First-principles data

With r2SCAN+rVV10, we obtain for a Br atom (bonded to Al; accepting an H bond from O; one of 3 alike) of intact adsorbed AlBr3 on hydroxylated α-Al2O3(0001), with 15.3 bridging OH per nm² (coverage 0.73 per nm²) a bond length Br-Al of 2.46 Å, a hydrogen-bond length from H to its acceptor (accepted from O) of 2.27 Å and a height above the adsorbate-free surface's top heavy atom of 2.7 Å.
Calculations on a Br atom (bonded to Al of the surface) of reacted HBr (split into Br (on Al) and H (on Al)) on bare Al(111) surface (coverage 0.91 per nm²) with r2SCAN+rVV10 (remark: other products may be lower) yield a bond length Br-Al (to the surface) of 2.37 Å and a height above the adsorbate-free surface's top heavy atom of 2.7 Å.
With r2SCAN+rVV10, we obtain for a Br atom (in AlBr2; bonded to Al; accepting 3 H bonds from N; one of 2 alike) of the adsorbed product of the step N-H* + AlBr3 → N-AlBr2* + HBr on AlN(10-10), with one NH2 on each top Al and one H on each top N (coverage 1.08 per nm²) (remark: the product may have lower forms) a bond length Br-Al of 2.40 Å, a shortest hydrogen-bond length from H to its acceptor (accepted from N) of 2.39 Å and a height above the adsorbate-free surface's top heavy atom of 1.6 Å.
Calculations on a Br atom (bonded to Al; accepting an H bond from O; one of 2 alike) of intact adsorbed AlBr3 on SiO2(101) (α-cristobalite, single SiOH: 4.9 nm⁻²) (coverage 0.61 per nm²) with r2SCAN+rVV10 yield a bond length Br-Al of 2.28 Å, a hydrogen-bond length from H to its acceptor (accepted from O) of 2.54 Å and a height above the adsorbate-free surface's top heavy atom of 1.7 Å.